In5P2AsBi2 (R3m) | DFT (PBEsol) | lowest optical phonon frequency at Γ (imaginary shown as negative) 17.62 1/cm
orthorhombic ferrous disulfide, at 8 GPa | hybrid DFT (HSE06) | calculated smallest direct gap 2.781 eV
titanium(II) telluride (I41md) | PBEsol+DMFT | maximum PM-phase persistent d-shell moment 0.152 μB | maximum equal-time d-shell moment 1.710 μB | quasiparticle mass renormalization 1.252
CrMo2Os6Si3 (Immm) | vdW-DF-cx | N(E) within ~0.4 eV of E_F 0.869 states/eV per atom
ZnSrAs (C2/m) | DFT (PBEsol) | lowest optical phonon frequency at Γ (imaginary shown as negative) 92.43 1/cm
TiTa2ZrSi2 (Cm) | r2SCAN+SOC | E_f -0.7 eV per atom
BiMgCa2As (Cmc21) | DFT (r2SCAN) | conduction-band effective mass 0.34 m_0
NiCo (Pm-3m) | HISS | calculated bandgap 0.0 eV